{"compound": "hydroxylated α-Al2O3 (0001) facet with bridge-bonded OH at a surface concentration of 15.3/nm²", "system": "B atom (in BCl; bonded to Cl, and to 3 O of the surface) of the adsorbed product of the step O-H* + O-BCl2* → (O)2BCl* + HCl (earlier: BCl3 binds at O-H and loses Cl as HCl), adsorbed at a surface density of 0.73 × 10¹⁴ per cm²", "method": "PBEsol ΔSCF on r²SCAN+rVV10 geometries", "remark": "its lab check passed, but had no case like this; the product may have lower forms", "core-level B 1s binding energy (from the vacuum level of the adsorbate-free surface, calibrated to one measured line) [eV]": 196.64}
{"compound": "(0001) surface of β-Si3N4 with NH2 and NH coverages of 6.0 and 6.0 nm⁻²", "system": "B atom (in BClH3N2; bonded to N and Cl, and to N of the surface) of the adsorbed product of the step N-BCl2* + N2H4 → N-BCl(NHNH2)* + HCl (earlier: BCl3 binds at N-H and loses Cl as HCl), adsorbed at a surface density of 0.67 × 10¹⁴ per cm²", "method": "r²SCAN ΔSCF on r²SCAN+rVV10 geometries", "remark": "its lab check passed, but had no case like this; the product may have lower forms", "core-level B 1s binding energy (from the vacuum level of the adsorbate-free surface, calibrated to one measured line) [eV]": 195.16}
{"compound": "hydroxylated wurtzite ZnO(10-10) with 3.0 terminal OH, 3.0 bridging OH and 3.0 H2O per nm²", "system": "B atom (in BCl2; bonded to 2 Cl, and to 2 O of the surface) of the adsorbed product of the step O-H* + BCl3 → O-BCl2* + HCl, adsorbed at a surface density of 0.75 × 10¹⁴ per cm²", "method": "PBEsol ΔSCF on r²SCAN+rVV10 geometries", "remark": "its lab check passed, but had no case like this; the product may have lower forms", "core-level B 1s binding energy (from the vacuum level of the adsorbate-free surface, calibrated to one measured line) [eV]": 197.57}
{"compound": "Si(111) with a full monolayer of H, one bound to each top Si atom", "system": "B atom (bonded to 4 H, and to Si of the surface) of intact adsorbed BH3, adsorbed at a surface density of 0.87 × 10¹⁴ per cm²", "method": "HSE06 ΔSCF on r²SCAN+rVV10 geometries", "remark": "its lab check passed, but had no case like this", "core-level B 1s binding energy (from the vacuum level of the adsorbate-free surface, calibrated to one measured line) [eV]": 192.74}